Simulation summary

Q: What does rev-vdW-DF2 give for trigonal Sc$_2$Ge$_2$Te$_5$ (P$\bar{3}$m1, No. 164) (-4.5% uniaxial strain along [1-100])?
A: The average volume per atom is 27.9 Å³/atom.

Q: What does CHGNet 0.3.0 (machine-learned potential) give for hexagonal MgLi (P$\bar{6}$m2, No. 187) (-0.75% biaxial strain in the (10-10) plane) (remark: without LO-TO splitting)?
A: The highest optical phonon frequency at Γ is 298 1/cm.

Task: estimate the DFT (PBE) result for cubic SnAuNi$_2$ (F$\bar{4}$3m, No. 216).
Answer: formation energy per atom 0.03 eV atom⁻¹

Task: estimate the CHGNet 0.3.0 (machine-learned potential) result for monoclinic W$_2$ZnCdO$_8$ (P2, No. 3) (+3% uniaxial strain along [010]).
Answer: strain energy per atom 2.358 meV atom⁻¹ and uniaxial stress σ (positive in tension) 1.902 GPa

Task: estimate the HSE06@PBE result for a nanosheet of BiSb$_5$Te$_9$.
Answer: ionization potential (IP) 5.26 eV

Q: What does DFT-LDA give for BaSnN3 (Pm-3m) (at 3 GPa)?
A: The D(E) averaged from about 0.2 eV below to about 0.2 eV above E$_F$ is 1.017 states/eV per atom.

Q: What does DFT (PBEsol) give for monoclinic In$_2$Zn$_3$Si$_3$N$_8$ (Pm, No. 6) (-1.5% uniaxial strain along [100])?
A: The orientationally averaged effective hole mass (harmonic average) is 0.768 mₑ, the strain energy per atom is 1.749 meV atom⁻¹ and the uniaxial stress σ (positive in tension) is -3.130 GPa.

Q: What does DFT (PBE) give for tetragonal Ni$_3$Co$_3$Mn$_2$ (P$\bar{4}$m2, No. 115) (+1% uniaxial strain along [001])?
A: The cell length a is 3.552 Å, the lattice constant c is 7.054 Å, the calculated density is 8.635 g/cc, the average nearest-neighbor distance is 2.492 Å, the shortest bond length from Ni to its first coordination sphere is 2.500 Å and the distance from nickel to the furthest atom in its first coordination sphere is 2.525 Å.

Q: What does MACE-MPA-0 (machine-learned potential) give for orthorhombic TaYO$_4$ (Pbcn, No. 60)?
A: The bulk modulus B is 169 GPa.

Task: estimate the r2SCAN meta-GGA result for tetragonal CaSrO$_2$ (P4/mmm, No. 123).
Answer: single-crystal elastic constant C13 53.32 GPa, single-crystal elastic constant C33 204.0 GPa, single-crystal elastic constant C44 64.72 GPa, ν (Hill average) 0.229, polycrystalline longitudinal elastic wave velocity v$_l$ 6.759 km s⁻¹ and aggregate shear-wave velocity V$_S$ 4.008 km s⁻¹

Task: estimate the PBE+D3(BJ) result for rhombohedral ScSbSeTe$_2$ (R3m, No. 160) (-3% biaxial strain in the (0001) plane).
Answer: average volume per atom 26.7 Å³/atom

Q: What does DFT (PBE) give for orthorhombic ZrGeO$_4$ (Cmmm, No. 65)?
A: The electron band mass is 0.36 mₑ.